Computed values

At the PBEsol level, NbRuCoAl [Pmmm, orthorhombic] shows a formation energy from the elements of -0.4 eV atom⁻¹.
According to SevenNet-0 (machine-learned potential), Zr4AuIn3 [P4/mmm, tetragonal] has a formation energy from the elements of -0.4 eV atom⁻¹.
At the PET-OMat-S (machine-learned potential) level, SrCoCu4 [P-6m2] shows a formation energy from the elements of 0.0 eV atom⁻¹.
At the HSE06 level, La2RhPdB2N2 [C222, orthorhombic] (remark: doubtful: it includes the strain energy of another functional's geometry) shows a formation energy from the elements of -1.2 eV atom⁻¹.
At the PBEsol level, SrCaCuN [Cmcm, orthorhombic] shows a formation energy from the elements of -0.4 eV atom⁻¹.
According to PBEsol, NaBiW2S8 [C2/m, monoclinic] has a formation energy from the elements of -0.4 eV atom⁻¹.
According to rev-vdW-DF2, Hf2TeSH2Br2 [Pm, monoclinic] has a formation energy from the elements of -1.2 eV atom⁻¹.
At the PET-OMat-S (machine-learned potential) level, CdAlGaS2Te2 [C2, monoclinic] shows a formation energy from the elements of -0.6 eV atom⁻¹.
At the AM05 level, Au3Ni4 [C2/m, monoclinic] (ferromagnetic) (remark: doubtful: it includes the strain energy of another functional's geometry) shows a formation energy from the elements of 0.1 eV atom⁻¹.
According to SCAN+rVV10, GaVO4 [P2/c, monoclinic] has a formation energy from the elements of -2.4 eV atom⁻¹.
At the PBEsol level, VNbFe4 [F-43m, cubic] (remark: doubtful) shows a formation energy from the elements of -0.1 eV atom⁻¹.
At the r2SCAN level, C14H12N2S4 [P-1, triclinic] (remark: doubtful: it includes the strain energy of another functional's geometry) shows a formation energy from the elements of 0.0 eV atom⁻¹.
At the PET-MAD-S 1.6 (machine-learned potential) level, Ti8Cd [I4/mmm, tetragonal] shows a formation energy from the elements of 0.0 eV atom⁻¹.
According to r2SCAN, Hf3VRh4 [I4/mmm, tetragonal] (remark: doubtful) has a formation energy from the elements of -0.8 eV atom⁻¹.
At the HSE06 level, RbBrI6 [R-3m] (remark: doubtful: it includes the strain energy of another functional's geometry) shows a formation energy from the elements of -0.5 eV atom⁻¹.
At the r2SCAN level, Cd2MgZn3S6 [Pm] shows a formation energy from the elements of -1.0 eV atom⁻¹.
According to rev-vdW-DF2, BaB2F8 [P-3m1, trigonal] has a formation energy from the elements of -3.3 eV atom⁻¹.
At the PET-OMat-S (machine-learned potential) level, Ru2AgNiAl4 [P4mm, tetragonal] shows a formation energy from the elements of -0.5 eV atom⁻¹.
At the RPA@PBEsol level, L12 Fe3Ga [Pm-3m, cubic] (remark: doubtful: it includes the strain energy of another functional's geometry) shows a formation energy from the elements of -0.2 eV atom⁻¹.
According to PBEsol, FeIr4Si2 [R-3m, rhombohedral] has a formation energy from the elements of -0.4 eV atom⁻¹.
According to PBEsol+D3(BJ), Rb2CdPbTe4 [P4/nbm, tetragonal] (remark: doubtful: it includes the strain energy of another functional's geometry) has a formation energy from the elements of -0.5 eV atom⁻¹.
At the PBEsol level, BaTiV2O8 [P-3m1] shows a formation energy from the elements of -2.8 eV atom⁻¹.
According to r2SCAN, Mn3Co2PtNi2 [Fmm2, orthorhombic] (remark: doubtful: it relaxed to a cell whose proportions differ from the given one's by over 8%) has a formation energy from the elements of -0.1 eV atom⁻¹.
At the HSE06 level, Au3Ge [Pm-3m, cubic] (remark: doubtful: it includes the strain energy of another functional's geometry) shows a formation energy from the elements of 0.1 eV atom⁻¹.